{"formula": "polar orthorhombic (Pca21) HfO2", "case": "clamped to the polar phase's (001) plane at -2% biaxial strain, in its own lowest orientation", "xc": "HSE06 on r2SCAN+rVV10 geometries", "remark": "not checked against measurements", "energy relative to the polar Pca21 film [meV per formula unit]": -34.7}
{"formula": "Ca-doped antipolar orthorhombic Pbca ZrO2 with 3.12% Ca on the cation sites and 1.56% charge-compensating O vacancies on the O sites", "case": "epitaxial constraint: polar phase (111), biaxial strain +1%, orientation of lowest energy for this phase, 1 SQS, Zr31CaO63", "xc": "GGA-PBEsol", "remark": "not checked against measurements", "energy relative to the polar Pca21 film [meV per formula unit]": -4.2}
{"formula": "monoclinic (P21/c) ZrO2 with Gd on 6.25% of the cation sites and compensating vacancies on 1.56% of the O sites", "case": "clamped to the polar phase's (111) plane at +2% biaxial strain, in its own lowest orientation, one quasi-random Zr30Gd2O63 cell", "xc": "DFT-LDA", "remark": "not checked against measurements", "energy relative to the polar Pca21 film [meV per formula unit]": -1.3}